Calculated properties

Q: What does rev-vdW-DF2 give for Sb4As2S3Se6 (space group P-1)?
A: The mixing energy relative to Sb2SSe2 and As2SSe2 in the R-3m structure is 4.812 meV atom⁻¹.